First-principles data

Calculations on the etch step (*O)3SiF + CF2(g) → (*O)2SiF-CF2-*O (CF2 inserting into the Si-O back bond) on (101) surface of α-cristobalite SiO<sub>2</sub> with a single-silanol density of 4.9 nm⁻² (simulation box with 1.63 nm² in-plane area) with r²SCAN+rVV10 (remark: charges from the smooth valence density) yield a Bader charge on the reacting Si in the TS of 3.24 e, a Bader charge on the reacting O in the TS of -1.43 e and a Bader charge on the reacting C in the TS of 1.18 e.
With PBE0-D3(BJ), we obtain for the gas-phase reaction GeCl2(OiPr)2 → GeCl2(OiPr) + OiPr a Ge-O bond distance to the departing ligand in the reactant complex of 1.742 angstrom, a total bond order to the leaving ligand (Wiberg-Mayer analysis) of 0.80, a relaxed force constant of the bond that breaks of 413 N/m, a Bader fragment charge of the leaving ligand before dissociation of -0.58 e and an electronic dissociation energy to unrelaxed fragments of 371 kJ mol⁻¹.
With r²SCAN+rVV10, we obtain for the reaction aniline → NHPh* + H* (by N-H scission, opening one of the surface's Si-Ge bonds) on Si0.5Ge0.5(100), with OH on each dimer's Si and H on its Ge, on alternate sides of the row (1.22 nm² of surface per supercell) (remark: not checked against measurements; one random arrangement of the alloy) a reaction energy from the separated reactants to the adsorbed products, with the surface annealed of -0.87 eV.
With DLPNO-CCSD(T)/CBS//B3LYP-D4 plus ωB97M-V/SMD solvation, we obtain for the aqueous cleavage of the Si-C bond of Si(OH)3-C≡CH (a cluster model of a low-k film, as made or after a plasma) by HF (associative pathway, 3 additional explicit waters, etchant concentration 1 mol/L) (remark: this method missed its lab check; the change with temperature is unreliable) a log10(k<sub>Eyring</sub>/s⁻¹) per bond at 80 °C with 1 mol/L etchant of -2.3.
With HSE06 on r²SCAN geometries, we obtain for an In atom (bonded to 5 O; 3.58 Å from the defect) at an O vacancy (charge +2; the missing O was bonded to 2 In and 2 Zn; nearest metals Zn at 1.9 Å, In at 2.2 Å, In at 2.3 Å, Zn at 2.5 Å and In at 3.6 Å) in amorphous In-Ga-Zn-O (In:Ga:Zn = 3:1:2) (remark: such values missed their lab check, which had only other elements; a learned potential made the glass) a ¹¹⁵In quadrupole coupling C_Q (eQV_zz/h) of 274 MHz.
With ωB97M-V//ωB97X-D3(BJ), we obtain for the gas-phase dissociative ionization e⁻ + toluene → CH2Ph⁺ + H + 2 e⁻ a thermochemical threshold at 0 K of 11.00 eV.
Calculations on the gas-phase dissociative ionization e⁻ + SiMe(NEt2) → Si(NEt2)⁺ + CH3 + 2 e⁻ with PBE0-D3(BJ)//ωB97X-D3(BJ) (remark: not checked against measurements) yield a thermochemical threshold at 0 K of 9.10 eV.
Calculations on a Hf atom (bonded to 6 O at 2.03 to 2.25 Å and 1 H at 2.04 Å; bonded to the added H; 1.0 Å into the monoclinic HfO2 from the interface) at an O vacancy with added 2 H (charge 0; 0.3 Å into the amorphous SiO2 from the interface) in a stack of monoclinic HfO<sub>2</sub>(001) slab supported on non-crystalline SiO<sub>2</sub> with HSE06 ΔSCF (remark: atoms' shifts narrowly missed their lab check; one small model of the interface; atoms move off their sites; the frozen core made Hf's shifts 21% too large in test molecules) yield a shift in the hafnium 4f binding energy from its average in the interior of the monoclinic HfO<sub>2</sub> in the structure without the defect of 0.17 eV.
Calculations on Hf-substituted perovskite SrTiO<sub>3</sub> (1 Hf on Ti sites per 4 formula units) (epitaxial (001) film, 0% in-plane biaxial strain, P1 symmetry) with r²SCAN+rVV10 (remark: not checked against measurements; for one orientation of the dopants) yield an effective number of neighbours coordinating hafnium of 6, a maximum hafnium offset with respect to its site in the ideal structure of 0.03 angstrom, an average Ti–ligand bond length of 1.950 angstrom, a d<sub>min</sub> of Ti bonds of 1.862 angstrom, an effective number of neighbours coordinating titanium of 5.7 and a maximum titanium offset with respect to its site in the ideal structure of 0.13 angstrom.
Calculations on a free-standing (001) film of 6 cation layers cut from β (C2/m) Ga2O3 (indexed on a 12.2 × 3.0 × 5.8 Å cell, 2×1 cell, with 2 × (O replaced by 2 F) on each face per 37 Å² cell) with r²SCAN+rVV10 (remark: the same calculation in HSE06 missed its lab check; the k-mesh can miss a band edge) yield an IE from the bulk valence band edge (two-face mean) of 10.26 eV.
With ωB97M-V//r²SCAN+rVV10, we obtain for AlMe3 adsorbed on GaAs(110), with one OH on each top Ga and one H on each top As (coverage 0.74 per nm², intact) (remark: not checked against measurements; the surface is metastable, as it has a lower form; at best metastable, as a reacted form is lower in r2SCAN+rVV10) an adsorption energy relative to ½ Al2Me6 of -1.08 eV.
With LAK + Boltzmann transport with a constant relaxation time, we obtain for Rh3Te8 in R-3 (r2SCAN structure) (remark: the same calculation in r2SCAN missed its lab check on Hall coefficients for a constant mean free path; without dispersion, so weakly bound layers or chains may lie too far apart; so anisotropic that a polycrystal's value can lie far from the mean) a weak-field ordinary Hall coefficient at 295 K with the magnetic field along the a axis of -11.7 ×10⁻¹⁰ m³/C, a 295 K low-field ordinary Hall coefficient (B along c, electrons negative, holes positive) of -15.3 ×10⁻¹⁰ m³/C and a directional mean of the ordinary Hall coefficient for ω<sub>cτ</sub> ≪ 1 at 295 K (R<sub>H</sub> < 0 for electrons) of -12.9 ×10⁻¹⁰ m³/C.
Calculations on tetrakis(dimethylamido)hafnium adsorbed on a full inhibitor layer of benzenethiol (bound by PhSH → C6H5S* + ½ H2; 5.4 per nm²), less one molecule per cell, on clean (111) facet of Cu (1.48 nm² of surface per supercell) with transition-state theory on optB88-vdW//r²SCAN+rVV10 (remark: not checked against measurements; with estimated vibrations) yield a log10 of the rate coefficient for molecular desorption in s⁻¹ at 150 °C of 10.4 and a log10 of the rate coefficient for molecular desorption in s⁻¹ at 250 °C of 12.1.
With scalar-relativistic r²SCAN, we obtain for the Pd + La system (two neutral atoms in free space) (lowest-energy electronic state found) an energy spacing of the two most stable electronic configurations identified at an interatomic distance of 1.6 Å of 0.15 eV, an energy spacing of the two most stable electronic configurations identified at an interatomic distance of 1.8 Å of 0.07 eV, an energy spacing of the two most stable electronic configurations identified at an interatomic distance of 2 Å of 0.14 eV and an energy spacing of the two most stable electronic configurations identified at an interatomic distance of 2.2 Å of 0.09 eV.
With r²SCAN+rVV10, we obtain for the reaction Zr* + 4 F* + 2 HBr(g) → Zr vacancy + ZrF2Br2(g) + 2 HF(g) at a top Zr atom (originally bonded to 6 F) on β-ZrF<sub>4</sub> (-111) surface (periodic surface cell, 1.80 nm² in area) (remark: this method missed its lab check on which materials etch) an overall ΔE per removed atom of 3.10 eV.
With HSE, we obtain for interstitial H near the interface of amorphous ZrO2 on amorphous Al2O3 (5.8 Å into the amorphous ZrO2 from interface 2, bonded to 1 O at charge +1, bonded to 2 Zr at charge -1) (remark: one site in one model) a total spin magnetization in charge state +1 of 0.00 Bohr magnetons, a nearest-neighbour distance of the H atom (H–O), q = +1 of 0.977 angstrom and an IAO-based partial atomic charge on H at total charge +1 of 0.38 e.
Calculations on the aqueous cleavage of the Si-F bond of SiH3-F by acid hydrolysis with H3O⁺ (3 further explicit waters, etchant at 1 mol/L, associative path) with PBE0-D3(BJ)/SMD//B3LYP-D4 (remark: this method missed its lab check; the change with temperature is unreliable; probably too high, as the hydronium must stay beside the bond) yield a log10(k<sub>Eyring</sub>/s⁻¹) per bond at 80 °C with 1 mol/L etchant of 1.3 and a log10(k<sub>Eyring</sub>/s⁻¹) per bond at 160 °C with 1 mol/L etchant of 2.0.
Calculations on the reaction PH3(g) → PH2* + H* (dissociative adsorption; PH2 goes to the Si atom and H to the C atom) at two bonded surface atoms (bare Si and bare C) on 4H-SiC(11-20) that is otherwise covered with H (slab model with a 1.07 nm² lateral cell) with transition-state theory on HSE06-D3(BJ)//r²SCAN+rVV10 (remark: r2SCAN+rVV10 missed its lab check on barriers) yield a log10 of the reaction rate per free site in s⁻¹ from the gas at 1 Torr and 1100 °C of 4.4, a log10 of the reaction rate per free site in s⁻¹ from the gas at 1 Torr and 1350 °C of 4.3, a log10 of the reaction rate per free site in s⁻¹ from the gas at 1 Torr and 1600 °C of 4.2, a common logarithm of the rate constant in s⁻¹ for the adsorbed reactant to cross the barrier at 1100 °C of 11.3, a common logarithm of the rate constant in s⁻¹ for the adsorbed reactant to cross the barrier at 1350 °C of 11.6 and a common logarithm of the rate constant in s⁻¹ for the adsorbed reactant to cross the barrier at 1600 °C of 11.8.
With r²SCAN, we obtain for wurtzite GaN containing 8.33 at.% indium relative to total cations (zero stress, single Ga<sub>44</sub>In<sub>4</sub>N<sub>48</sub> SQS, homogeneous polarization switching via the nonpolar h-BN-like phase) (remark: the same calculation in r2SCAN+rVV10 missed its lab check; real films switch at far lower fields) a forward intrinsic coercive field (maximum-slope estimate from the switching path) of 37.5 MV/cm and an intrinsic coercive field from max. dE/dP along the path, backward switching of 37.5 MV/cm.
With GGA-PBEsol, we obtain for rutile TiO2 with 4 F for O and 1 Ti vacancy in 16 formula units (lowest arrangement found, stress-free, space group P1, the ideal rutile cell's axes a ≤ b) (remark: not checked against measurements) a length of lattice vector a of 4.610 angstrom, a cell length b of 4.610 angstrom, a lattice parameter c of 2.937 angstrom, a cell volume divided by the number of formula units of 31.20 Å^3 and a largest absolute difference between a cell angle and 90° of 0.3 °.
With rev-vdW-DF2, we obtain for the cleavage of adsorbed CNH<sub>2</sub> into NH<sub>2</sub>* and C* at the PtSi(011) surface terminated by Si atoms (Miller indices for b < a < c) (remark: the surface itself rearranges; a much lower path may exist) a C-N bond length in the transition state (breaking bond) of 2.14 angstrom, a ν<sub>imag</sub> of the transition state (magnitude, slab frozen) of 351 cm⁻¹, a q<sub>ads</sub>(TS), net Bader charge of -1.39 e and a ZPE correction to the forward barrier of -0.07 eV.
With LAK on r²SCAN geometries, we obtain for a Zn atom (neighbours O at 1.90, 1.92 and 2.00 Å; H at 1.76 Å; nearest metal Zn at 3.13 Å; 1.76 Å from the defect) at an O vacancy holding one H (charge +1; as H on metal; the missing O was bonded to 3 In and 1 Zn; nearest metals Zn at 2.2 Å, In at 2.2 Å, In at 2.3 Å, In at 2.3 Å and Zn at 3.4 Å) in amorphous ternary oxide containing indium and zinc in a mole ratio of 2 to 1 (remark: such values missed their lab check; a learned potential made the glass; the sign means little, as η is near 1) a ⁶⁷Zn quadrupole coupling constant (C_Q) of 21.2 MHz and an asymmetry parameter η of the electric field gradient tensor of 0.96.
With r²SCAN+rVV10//rev-vdW-DF2, we obtain for H<sub>2</sub>O<sub>2</sub>/Ni(111) (remark: the same calculation in rev-vdW-DF2 missed its lab check) an adsorption energy ΔE<sub>ads</sub> (exothermic negative) of -0.72 eV and a formation energy referenced to gas-phase H<sub>2</sub>O and H<sub>2</sub> of 2.91 eV.
With harmonic transition-state theory on RPBE//rev-vdW-DF2, we obtain for the reaction O3* → O2* + O* on Ir(111) precovered with 9.7 O per nm² (1.03 nm² cell) (remark: the layer rearranges into a higher form than its reference, and a lower one may exist; the search may have missed a lower arrangement of the layer; the barrier may be too low, as DFT didn't follow the whole path) a log10(k<sub>rev</sub>/s⁻¹) at 300 °C, per site at unit coverages of 6.5 and a log10 of the reactive sticking probability at 300 °C, assuming no blocking by the layer of -0.1.